Computed values

reaction Cu(hfac)* → Cu* + hfac* on Al-terminated θ-CuAl2(001), hfac: hexafluoroacetylacetonate | harmonic transition-state theory on optB88-vdW//rev-vdW-DF2 (remark: the same calculation in rev-vdW-DF2 missed its lab check on barriers; the surface itself rearranges; an earlier saddle may be higher) | log10 of the forward rate constant in s⁻¹ (200 °C): 10.2 | log10 of the forward rate constant in s⁻¹ (300 °C): 10.5 | log10 of the forward rate constant in s⁻¹ (400 °C): 10.7 | log10 of the backward rate constant in s⁻¹ (300 °C, per site at unit coverages): 7.4
gas-phase dissociative ionization e⁻ + SiH3(dmp) → SiH3 + dmp⁺ (rearranged) + 2 e⁻, dmp: 3-dimethylaminopropyl | ωB97M-V//ωB97X-D3(BJ) (remark: not checked against measurements) | thermochemical threshold energy at 0 K: 8.66 eV
wurtzite-type GaN with magnesium substituted on 4.17% and hafnium on 4.17% of the cation sites, stress-free, Ga44Mg2Hf2N48 SQS supercell, one configuration | LDA (remark: not checked against measurements) | lattice constant a: 3.176 Å | lattice constant c: 5.153 Å
In-Ga-Zn oxide (amorphous, 4:1:1 metal atomic ratio), O atom (bonded to 2 In and 2 Zn; 3.50 Å from the defect) at interstitial H (charge -1; as a hydroxyl; nearest metals In at 2.3 Å, Zn at 2.4 Å, In at 2.6 Å, In at 2.7 Å and In at 3.4 Å) | LAK on r2SCAN geometries (remark: such values missed their lab check; a learned potential made the glass; it may ionize in a larger cell; metals trap two of the electrons, and in HSE06 such forms are almost never as stable as charge +1; includes a lasting rearrangement of the glass) | quadrupole coupling C_Q of ¹⁷O: 1.18 MHz
clean TiN(100), reaction Ru(tmm)(CO)3 → Ru(tmm)(CO)2* + CO* (Ru(tmm)(CO)3 = tricarbonyl(trimethylenemethane)ruthenium) at a full inhibitor layer of hexanethiol (bound by HexSH → C6H13S* + ½ H2; 5.6 per nm²), simulation cell cross-section 1.78 nm² | optB88-vdW//r2SCAN+rVV10 (remark: not checked against measurements; from a constrained structure, not a true saddle; its electronic state is in doubt; other bonds change too) | activation barrier (from the adsorbed state): 7.31 eV
am-InGaZnO4, O atom (of a hydroxyl; neighbours Ga at 2.02 Å (which has 6 O), In at 2.23 Å (5 O), In at 2.48 Å (5 O); H at 0.981 Å; 0.98 Å from the defect) at interstitial H (charge +1; as a hydroxyl; nearest metals In at 2.3 Å, Ga at 2.4 Å, In at 2.5 Å, Ga at 2.6 Å and Ga at 2.9 Å), broadening of 1 eV, energy axis shifted so the ZnO peak matches experiment | r2SCAN with half a core hole (remark: not checked against measurements; a learned potential made the glass) | peak cross-section of the O K-edge absorption (1st of 3 peaks): 0.58 Mb | peak cross-section of the O K-edge absorption (2nd of 3 peaks): 1.25 Mb | peak cross-section of the O K-edge absorption (3rd of 3 peaks): 1.34 Mb
clean Si(001)-(2×1) apart from the reaction site, reaction SiCl2* → SiCl* + Cl* (decomposition of an adsorbed fragment; the group's Cl moves to a surface Si atom that is two bonds from its site) bridging the two atoms of one dimer (Si and Si), periodic surface cell, 2.36 nm² | r2SCAN+rVV10 (remark: this method missed its lab check on barriers; a state with two lone dangling bonds may have a lower, spin-polarized form) | activation barrier: 0.67 eV | reverse barrier: 0.71 eV
cubic hafnium nitride (HfN) (Fm-3m), dissolved Ru, Δμi ≤ 0 and vacancy E_f ≥ 0 as the only bounds on the rich limits, no limits from other compounds | optB86b-vdW on r2SCAN geometries (remark: the same calculation in r2SCAN missed its lab check; this route is in doubt) | equilibrium activation energy of diffusion by Hf vacancies, from its most stable site (Hf-rich): 4.49 eV | equilibrium activation energy of diffusion by Hf vacancies, from its most stable site (N-rich): 2.72 eV
clean molybdenum (110) surface, reaction C6H17N2Si* + H2O → SiMe2(NMe2)2 + OH* at a full inhibitor layer of bis(dimethylamino)dimethylsilane (bound by SiMe2(NMe2)2 → SiC6H17N2* + ½ H2; 2.0 per nm²), simulation cell cross-section 1.54 nm² | r2SCAN+rVV10 | Bader charge of the reacting C atom at the transition state: -1.22 e | Bader charge of the reacting O atom at the transition state: -1.24 e | Bader charge of the reacting H atom at the transition state: 0.49 e
gas-phase dissociation Hf(NEtMe)2 → Hf(NEtMe) + NEtMe | B2GP-PLYP-D3(BJ)//ωB97X-D3(BJ) (remark: not checked against measurements) | bond dissociation energy at 0 K: 3.95 eV
H-covered InN(0001), reaction Mg(C5H5)2(g) + H* → MgC5H5* + C5H6(g) (exchange with a surface group; the molecule's C atom bonds to the surface group's H atom, and the rest of the molecule stays on the surface) at a surface In atom, H on three top atoms in four, 1.30 nm² cell | RPBE//r2SCAN+rVV10 (remark: not checked against measurements) | adsorption energy before reaction (negative if bound): 0.11 eV | reaction energy (from the separated reactants to the separated products): 0.49 eV | reaction energy (from the separated reactants to the adsorbed products, before desorption): 0.64 eV | desorption energy of the gaseous product: -0.14 eV
amorphous TiO2 with 4.1 OH per nm², carrying the product of Mo(CO)6 → Mo(CO)5* + CO, H2 adsorbed, 1.46 nm² cell | transition-state theory on r2SCAN+rVV10 (remark: not checked against measurements; one patch of a glass that a learned potential made) | log10 of the prefactor of molecular desorption in s⁻¹ (250 °C): 12.4 | log10 of the rate constant of molecular desorption in s⁻¹ (150 °C): 12.6 | log10 of the rate constant of molecular desorption in s⁻¹ (250 °C): 12.6 | log10 of the rate constant of molecular desorption in s⁻¹ (350 °C): 12.6 | log10 of the rate constant of molecular desorption in s⁻¹ (450 °C): 12.5
fragmentation of surface-bound Al(N(CH3)2)I into AlI and N(CH3)2 adsorbates on the aluminum-terminated (110) facet of Al3Ta | harmonic transition-state theory on optB88-vdW//rev-vdW-DF2 (remark: the same calculation in rev-vdW-DF2 missed its lab check on barriers; the surface itself rearranges) | log10 of the backward rate constant in s⁻¹ (300 °C, per site at unit coverages): 8.8
gas-phase dissociation TiH(NHMe)3 → TiH(NHMe)2 + NHMe | r2SCAN-D4//ωB97X-D3(BJ) (remark: not checked against measurements) | bond dissociation energy at 0 K: 3.62 eV
OH-terminated α-cristobalite SiO2(101) with 4.9 single Si-OH groups per nm², band of the C-C stretch of CH bonded to two C and Ru (the higher in wavenumber of 2 such; 2 modes per cell) at the reacting site after the step O-H* + RuCp2 → O-Ru(C5H5)* + CpH, supercell cross-section 1.6 nm² | PBEsol (remark: not checked against measurements; the product may have lower forms; rough, from few k-points) | infrared intensity (per cell, summed over both in-plane directions): 2.1 km/mol
the aqueous cleavage of the Si-O bond of Si(CH3)(OH)2-OH (a cluster model of a low-k organosilicate) by H3PO4, 3 further explicit waters, etchant at 1 mol/L, associative path | ωB97M-V/C-PCM//B3LYP-D4 (remark: this method missed its lab check; in ωB97M-V/SMD it lies below a neighboring minimum, so is no barrier from that side) | Gibbs energy of the second transition state relative to the separated reactants (Si-O breaks, 25 °C): 54.0 kJ/mol